Within rev-vdW-DF2, gaseous Li2(C11H25N2Si)2 (C11H25N2Si has SMILES CC(C)[N-][Si](C)(C)CN1CCCCC1) (from the C2/c crystal, 2 f.u. per primitive cell) is found to have a total dipole moment μ_tot of 0.96 D, a mean bridged Li···Li interatomic distance of 2.347 Å and a mean Li–N bond distance of 2.054 Å.
Within ωB97X-D3(BJ), gaseous TaH4F is found to have a μ_tot of 1.21 D.
Within ωB97X-D3(BJ), gaseous OsO3(OH)I is found to have a μ_tot of 0.41 D.
Within rev-vdW-DF2, gaseous Mg2(C8H11N2)2(tBu)2 (C8H11N2 has SMILES CC(C)N=Cc1ccc[n-]1) (from the crystal structure (P-1, Z = 1, primitive cell)) is found to have a total dipole moment μ_tot of 0.00 D, a lowest harmonic wavenumber of 20 cm-1, a mean Mg–N bond distance of 2.173 Å, a mean Mg–C bond distance of 2.137 Å and a mean bridged Mg···Mg interatomic distance of 2.995 Å.
gaseous TaCp(CO)4 was studied in ωB97X-D3(BJ), where its μ_tot equals 4.14 D.
Within ωB97X-V, gaseous Ni(NH2)2Cl2 (remark: spin-contaminated; a species has a lower, rearranged form) is found to have a μ_tot of 0.00 D.
gaseous Hf(CH3)3I was studied in ωB97X-D3(BJ), where its μ_tot equals 1.69 D.
gaseous MoH(CH2CHCHCH2)2(NH2) was studied in ωB97X-D3(BJ), where its μ_tot equals 0.40 D.